DFT results

[r²SCAN] CdZn4Se4S (Imm2) (remark: no self-trapped carrier was found): self-trapping energy for holes = 0.00 eV
[r²SCAN] AlSrSiH (P3m1, #156) (remark: no self-trapped carrier was found): self-trapping energy for holes = 0.00 eV